DFT results

With PBEsol, we obtain for Cu: the Cu(111) surface with 2 Cu and 1 Si added, structure dcd416 an energy from the start of -0.54 eV.
Calculations on HfO2: monoclinic HfO2 with 1 Ti and 2 H added, and 1 Hf removed, structure d95973 with PBEsol yield an energy from the start of -0.58 eV.